formula; space group; functional; ΔE_f [eV/atom]
NaV₄O₈; I4̄, No. 82; r2SCAN+U; -2.44
Fe2HfSe4; P-1; r2SCAN+rVV10; -0.86
Sc3NbO; Pm-3m; DFT-r2SCAN; -1.16
MgAs₂O₆; P3̄1m, No. 162; r2SCAN+rVV10; -1.84
SrRu₂O₄; I4₁md, No. 109; DFT-r2SCAN; -1.61
Mn₂HfSi₂O₉; Cm, No. 8; r2SCAN+U+rVV10; -2.77
Co₃In₂P₄; Pm, No. 6; r2SCAN+rVV10; -0.37
Tl₆Si₂O₇; P3̄, No. 147; DFT-r2SCAN; -1.71